1. Hf6In5Sb (Cmmm): DFT (r2SCAN) hafnium 5d density of states at the Fermi energy per eV per hafnium atom 0.73, indium 5s density of states at the Fermi energy per eV per indium atom 0.035, indium 5p density of states at the Fermi energy per eV per indium atom 0.16, antimony 5s density of states at the Fermi energy per eV per antimony atom 0.049, antimony 5p density of states at the Fermi energy per eV per antimony atom 0.18
2. Zn2Ag4Sr (I4/mmm, No. 139): DFT (r2SCAN) strontium 4d density of states at the Fermi energy per eV per strontium atom 0.69, silver 4d density of states at the Fermi energy per eV per silver atom 0.035, zinc 3d density of states at the Fermi energy per eV per zinc atom 0.006
3. SnZnRhLi (F-43m, No. 216): DFT (r2SCAN) rhodium 4d density of states at the Fermi energy per eV per rhodium atom 0.53, zinc 3d density of states at the Fermi energy per eV per zinc atom 0.011, tin 5s density of states at the Fermi energy per eV per tin atom 0.047, tin 5p density of states at the Fermi energy per eV per tin atom 0.52
4. Fe3Co (R-3m): DFT (r2SCAN) iron 3d density of states at the Fermi energy per eV per iron atom 0.27, cobalt 3d density of states at the Fermi energy per eV per cobalt atom 0.19